Task: estimate the ωB97X-D3(BJ) result for gaseous HNO (name: nitroxyl).
Answer: N-O distance 1.194 Å, N-H distance 1.059 Å and H-N-O angle 109 degrees

Task: estimate the LAK on r2SCAN geometries result for an O atom (bonded to 2 In, 1 Ga and 1 Zn; 3.75 Å from the defect) at an O vacancy (charge +2; the missing O was bonded to 1 In, 1 Ga and 1 Zn; nearest metals In at 2.1 Å, Ga at 2.3 Å, Zn at 2.4 Å, In at 3.0 Å and In at 3.4 Å) in amorphous InGaZnO4 (remark: such values missed their lab check; a learned potential made the glass).
Answer: quadrupole coupling C_Q of ¹⁷O -1.83 MHz

Task: estimate the LAK on r2SCAN geometries result for an O atom (bonded to 1 In, 1 Ga and 1 Zn; 3.93 Å from the defect) at interstitial H (charge -1; as a hydroxyl; nearest metals Zn at 2.6 Å, Zn at 2.6 Å, Ga at 2.6 Å, Ga at 2.6 Å and In at 2.9 Å) in amorphous In-Ga-Zn oxide (In:Ga:Zn = 1:1:2) (remark: such values missed their lab check; a learned potential made the glass; metals trap two of the electrons, and in HSE06 such forms are almost never as stable as charge +1; includes a lasting rearrangement of the glass; the sign means little, as η is near 1).
Answer: quadrupole coupling C_Q of ¹⁷O -3.28 MHz

Q: What does r2SCAN give for gallium impurity at the CSL Σ5 (210)[001] symmetric tilt boundary in fcc aluminum (solute concentration at the boundary of 1 atom/0.89 nm²) (remark: not checked against measurements)?
A: The free-surface segregation energy from a substitutional site in bulk Al (negative if bound) (solute at its most stable site on either fracture surface) is -0.56 eV.

Q: What does rev-vdW-DF2//r2SCAN+rVV10 give for AlMe3 adsorbed on a free monolayer of WSe2 (molecularly adsorbed at 0.66 per nm²) (remark: not checked against measurements; counts from the monomer, though the vapour can be largely dimers)?
A: The adsorption energy (negative if bound) is -0.49 eV.

Q: What does r2SCAN+rVV10 give for HfCl4 adsorbed on a full inhibitor layer of hexanethiol (bound by HexSH → C6H13S* + ½ H2; 6.1 per nm²), less one molecule per cell, on clean (111) surface of copper (lateral cell area: 1.48 nm²)?
A: The shortest distance from the molecule's Cl to an inhibitor's H is 2.91 Å, the height of the precursor's Hf above the undisturbed layer's top heavy atom is 1.6 Å and the net Bader charge of the adsorbed molecule is 0.01 e.

Q: What does r2SCAN give for a Zn atom (bonded to 4 O; 3.79 Å from the defect) at interstitial H (charge -1; as H on metal; nearest metals Ga at 1.5 Å, Ga at 1.9 Å, Ga at 3.1 Å, Ga at 3.6 Å and In at 3.8 Å) in amorphous 2:3:1 indium-gallium-zinc oxide (remark: not checked against measurements; a learned potential made the glass; usually not the lowest form at this charge; includes a lasting rearrangement of the glass; without the cell's charged background, about 0.2 eV higher per unit of positive charge; with the core hole its sign may differ)?
A: The initial-state Zn 1s binding-energy shift (relative to its element's mean in the defect-free film) is -0.26 eV and the initial-state Zn 1s binding-energy shift (relative to the same atom without the defect) is -0.65 eV.

Task: estimate the HSE06 ΔSCF on r2SCAN+rVV10 geometries result for an O atom (in CHCl3MoO2; bonded to C and Mo; accepting an H bond from O; one of 2 alike) of the adsorbed product of the step O-MoCl4* + HCOOH → O-MoCl3(O2CH)* + HCl (earlier: MoCl5 binds at O-H and loses Cl as HCl) on α-cristobalite SiO2(101) with 4.9 single silanols per nm² (coverage 0.61 per nm²) (remark: its lab check passed, but had no case like this; the product may have lower forms).
Answer: core-level O 1s binding energy (from the vacuum level of the adsorbate-free surface, calibrated to one measured line) 538.86 eV and core-level O 1s binding-energy shift (relative to the substrate's own line) 0.91 eV

Q: What does LDA give for a (110)-oriented TiO2/GeO2 superlattice in the rutile structure (3 and 1 cation planes in turn, stress-free, space group Pmmm, the ideal rutile cell's axes a ≤ b, single domain at 0 K and fixed strain) (remark: the same calculation in r2SCAN+rVV10 missed its lab check; undoped rutile TiO2 comes out much too soft)?
A: The mean static permittivity is 113, the static permittivity normal to the layers is 47.1, the static permittivity along a is 68.0, the static permittivity along b is 68.0 and the static permittivity along c is 203.

Task: estimate the HSE06-D3(BJ)//r2SCAN+rVV10 result for MoO2Br2 adsorbed on hydroxylated m-ZrO2(-111) with 4.5 × 10¹⁴ bridging OH/cm² (lateral cell area: 1.33 nm²) (remark: not checked against measurements; includes a rearrangement of the surface; the adsorbed molecule has a nearly broken bond).
Answer: molecular adsorption energy (negative if bound) -2.95 eV

Task: estimate the HSE06 result for an O(i) center in AlN (charge -1, spin 1/2, about Cs symmetry, nucleus: N with 4 Al at 1.84 to 1.96 Å, 2.41 Å from the atom with the most spin) (remark: this charge is never the stable one).
Answer: net p spin on the atom (in its PAW sphere) 0.074 electrons

Task: estimate the r2SCAN result for a Ga atom (bonded to 5 O; to 4 O without the defect; 2.41 Å from the defect) at interstitial H (charge +1; as a hydroxyl; nearest metals Ga at 2.4 Å, Ga at 2.5 Å, Ga at 2.8 Å, Ga at 3.3 Å and Ga at 3.3 Å) in amorphous-phase Ga2O3 (remark: not checked against measurements; a learned potential made the glass; includes a lasting rearrangement of the glass; without the cell's charged background, about 0.2 eV higher per unit of positive charge; with the core hole its sign may differ).
Answer: initial-state Ga 1s binding-energy shift (relative to its element's mean in the defect-free film) -0.18 eV and initial-state Ga 1s binding-energy shift (relative to the same atom without the defect) 0.18 eV

Task: estimate the HSE06 result for an O vacancy near the interface of amorphous SiO2 on amorphous InGaZnO4 (model 2) (0.5 Å into the amorphous SiO2 from interface 2, at a site bonded to 1 Si + 2 Zn) (remark: one site in one model; a metastable level; includes a wider rearrangement of the stack; this method missed its lab check; includes rebonding).
Answer: vertical level above valence band of amorphous InGaZnO4 (charge 0 to +1) 0.49 eV, relaxation energy after the vertical transition (charge 0 to +1) 1.60 eV and mass-weighted displacement ΔQ between the charge states (+1/0) 21.7 amu^½ Å

Task: estimate the LAK on r2SCAN geometries result for an O atom (neighbours Ga at 1.88 Å (which has 4 O), Ga at 1.89 Å (3 O), Ga at 1.92 Å (4 O); 3.13 Å from the defect) at an O vacancy (charge +1; the missing O was bonded to 3 Ga; nearest metals Ga at 1.8 Å, Ga at 1.8 Å, Ga at 2.6 Å, Ga at 3.5 Å and Ga at 3.5 Å) in amorphous Ga-Zn-O with Ga:Zn = 2:1 (remark: not checked against measurements; a learned potential made the glass; this form is never the stable one in HSE06).
Answer: isotropic ¹⁷O hyperfine coupling -59.2 MHz, principal ¹⁷O hyperfine value (smallest in size) -47.4 MHz, principal ¹⁷O hyperfine value (middle in size) -47.9 MHz and principal ¹⁷O hyperfine value (largest in size) -82.2 MHz

Q: What does ωB97M-V//ωB97X-D3(BJ) give for the gas-phase dissociation InBr3(py) → InBr3 + pyridine (py: pyridine) (remark: not checked against measurements)?
A: The bond dissociation energy at 0 K is 1.33 eV.

Task: estimate the LAK on r2SCAN geometries result for an In atom (neighbours O at 2.11, 2.11, 2.18, 2.22, 2.24 and 2.28 Å; nearest metal Zn at 3.13 Å; 4.56 Å from the defect) at interstitial H (charge 0; as H on metal; nearest metals Zn at 1.8 Å, In at 2.0 Å, In at 2.7 Å, Zn at 2.9 Å and Zn at 3.6 Å) in amorphous In-Ga-Zn oxide (In:Ga:Zn = 5:1:3) (remark: a learned potential made the glass; the structure isn't a minimum in HSE06; this form is never the stable one in HSE06).
Answer: net s spin on the atom (in its PAW sphere) -0.001 electrons, net p spin on the atom (in its PAW sphere) 0.001 electrons and net d spin on the atom (in its PAW sphere) 0.003 electrons

Q: What does LAK ΔSCF on r2SCAN geometries give for an O atom (bonded to 3 Al at 1.74 to 1.92 Å; 3.1 Å from the defect's centre; 3.5 Å into the amorphous Al2O3 from the electrode's outer plane) at interstitial N (1.3 Å outside the electrode's outer plane) in a stack of amorphous Al2O3 sandwiched between Mo(110) electrodes with 6.2 additional O atoms/nm² (remark: atoms' shifts narrowly missed their lab check; one small model of the interface; the stack has a lower, rebuilt form; includes a wider rearrangement of the stack; the oxide's binding energies are probably too high)?
A: The core-level O 1s binding energy (from the Fermi level, calibrated to one measured line) is 531.57 eV.

Task: estimate the rev-vdW-DF2 result for WCl5/(2×2)-O/Ir(111) with a quarter monolayer of fcc-site O (molecularly adsorbed at 0.98 per nm²) (remark: a bond of the surface opens).
Answer: shortest bond from adsorbate W to surface O 1.78 Å

Q: What does ωB97M-V/SMD//B3LYP-D4 give for the aqueous reaction of H3PO4 with Si(NHSiH3)2(NH2)–NH2 (a molecular model of silicon nitride) to cleave the Si–N linkage (with 3 extra explicit water molecules and 1 M etchant, via an associative route) (remark: this method missed its lab check; ωB97M-V's Si-N barriers are far below those from measured etch rates)?
A: The Gibbs energy barrier at 25 °C (largest rise from the reactants or any minimum reached first) is 18.3 kJ/mol, the log10 of the Eyring rate per bond in s⁻¹ (25 °C, 1 mol/L of etchant) is 9.6 and the log10 of the second-order Eyring rate constant per bond in L mol⁻¹ s⁻¹ (25 °C, dilute limit) is 9.8.

Q: What does scalar-relativistic Hartree-Fock give for a free pair of neutral selenium and ruthenium atoms (CM-frame energies, classical scattering off the repulsive wall of the lowest electronic state found) (remark: not checked against measurements)?
A: The momentum-transfer cross section (at 100 eV) is 4.56 Å², the momentum-transfer cross section (at 300 eV) is 2.91 Å², the momentum-transfer cross section (at 1000 eV) is 1.57 Å² and the momentum-transfer cross section (at 3000 eV) is 0.830 Å².

Q: What does r2SCAN+rVV10 give for the reaction [C5H4N]* + Hf(NMe2)4 → NMe2* + [C5H4N]Hf(NMe2)3* (Hf(NMe2)4 = tetrakis(dimethylamido)hafnium) at a full inhibitor layer of pyridine (bound by pyridine → C5H4N* + ½ H2; 4.5 per nm²), less one molecule per cell, on bare TiN(100) slab (lateral cell area: 1.78 nm²) (remark: not checked against measurements; from a constrained structure, not a true saddle)?
A: The transition-state energy (relative to the separated reactants) is 2.51 eV.

Task: estimate the LAK on r2SCAN geometries result for an O atom (bonded to 2 In, 1 Ga and 1 Zn; 3.97 Å from the defect) at interstitial H (charge -1; as H on metal; nearest metals Ga at 1.7 Å, In at 1.9 Å, In at 3.0 Å, Ga at 3.0 Å and In at 3.2 Å) in amorphous 2:1:2 indium-gallium-zinc oxide (remark: such values missed their lab check; a learned potential made the glass; usually not the lowest form at this charge).
Answer: quadrupole coupling C_Q of ¹⁷O 2.84 MHz

Q: What does transition-state theory with Eckart tunneling on r2SCAN-D4//ωB97X-D3(BJ) give for the gas-phase abstraction Al(CH3CH(CH3)O)(CH3)2 + CH3 → Al(CH3CH(CH3)O)(CH2)(CH3) + CH4?
A: The log10 of the rate constant in cm³ molecule⁻¹ s⁻¹ (100 °C, high-pressure limit) is -17.6, the log10 of the rate constant in cm³ molecule⁻¹ s⁻¹ (200 °C, high-pressure limit) is -16.9, the log10 of the rate constant in cm³ molecule⁻¹ s⁻¹ (300 °C, high-pressure limit) is -16.4 and the log10 of the rate constant in cm³ molecule⁻¹ s⁻¹ (400 °C, high-pressure limit) is -15.9.

Q: What does B2GP-PLYP-D3(BJ)//ωB97X-D3(BJ) give for the splitting of a free BBrI molecule into neutral BI and Br fragments (remark: not checked against measurements)?
A: The bond dissociation energy at 0 K is 3.03 eV.

Q: What does r2SCAN give for P(Si)–H(i) in beta-N4Si3 (most stable geometry for each charge state) (remark: the pair may not be bound; not checked against measurements)?
A: The lowest principal value of the elastic dipole (positive if it expands the crystal) (charge +2, Fermi level at the valence band top) is -3.7 eV, the middle principal value of the elastic dipole (positive if it expands the crystal) (charge +2, Fermi level at the valence band top) is -0.4 eV and the highest principal value of the elastic dipole (positive if it expands the crystal) (charge +2, Fermi level at the valence band top) is 1.3 eV.

Task: estimate the CCSD(T)//ωB97X-D3(BJ) result for the gas-phase dissociative ionization e⁻ + LaCl2(NHMe) → LaCl(NHMe) + Cl⁺ + 2 e⁻ (remark: not checked against measurements).
Answer: thermochemical threshold energy at 0 K 18.25 eV

Q: What does B3LYP-D4/C-PCM give for the second intermediate in the aqueous cleavage of the Si-O bond of Si(OPO(OH)2)(OSiH3)2-OSiH3 (a cluster model of SiO2) by acid hydrolysis with H3O⁺ (3 further explicit waters, etchant at 1 mol/L, associative path; at this point: adduct)?
A: The Si-O distance (bond to the leaving group) is 1.847 Å.

Q: What does HSE06 give for GaN (wurtzite), Er content 33.3% of cation sites (zero stress, single Ga32Er16N48 SQS, monodomain state) (remark: not checked against measurements)?
A: The elastic constant C11 is 248 GPa, the elastic constant C12 is 126 GPa, the elastic constant C13 is 116 GPa, the elastic constant C33 is 220 GPa and the elastic constant C44 is 69 GPa.

Q: What does ωB97M-V//ωB97X-D3(BJ) give for the gas-phase dissociation MeCp → C6H6 (SMILES CC1=CC=C[C]1) + H (parent molecule: methylcyclopentadienyl radical) (remark: not checked against measurements)?
A: The bond dissociation energy at 0 K is 4.89 eV.

Q: What does HSE06-D3(BJ)//r2SCAN+rVV10 give for the etch step (*C)3Si(OH) + HF(g) + H2O(g) → (*C)3SiF + H2O(g) + H2O(g) (HF replacing OH, with H2O as the proton's relay) on SiC (4H polytype, (0001) surface, one OH on every top Si) (periodic slab with a lateral area of 0.98 nm²) (remark: not checked against measurements; on the hexagonally stacked one of this polytype's two terraces)?
A: The co-adsorption energy of both molecules before reaction (negative if bound) is -0.95 eV, the reaction energy (from the separated reactants to the separated products) is -0.10 eV, the reaction energy (from the separated reactants to the adsorbed products, before desorption) is -1.12 eV and the desorption energy of both gaseous products is 1.02 eV.

Task: estimate the ωB97X-D3(BJ) result for the product complex of the gas-phase ligand exchange Ir(acac)(CO)2 + SiH2I2 → IrI(CO)2 + SiH2IOC(CH3)(CHC(CH3)(O)) (singlet; acac: acetylacetonate).
Answer: Ir-O distance (bond that the reaction breaks) 3.59 Å, Ir-O Mayer bond order (bond that the reaction breaks) 0.00, Si-I distance (bond that the reaction breaks) 3.81 Å, Si-I Mayer bond order (bond that the reaction breaks) 0.05, Ir-I distance (bond that the reaction forms) 2.65 Å and Ir-I Mayer bond order (bond that the reaction forms) 0.68

Q: What does LAK ΔSCF on r2SCAN geometries give for the nearest metal to an H on metal at an O vacancy holding one H (charge +1) in amorphous 3:1:1 indium-gallium-zinc oxide (remark: not checked against measurements; a learned potential made the glass; without the cell's charged background, about 0.2 eV higher per unit of positive charge)?
A: The core-level Ga 2p binding-energy shift (relative to its element's mean in the defect-free film, mean over 4 sites where that is Ga) is 0.19 eV, the core-level Ga 2p binding-energy shift (relative to its element's mean in the defect-free film, lowest of 4 sites where that is Ga) is -0.06 eV and the core-level Ga 2p binding-energy shift (relative to its element's mean in the defect-free film, highest of 4 sites where that is Ga) is 0.46 eV.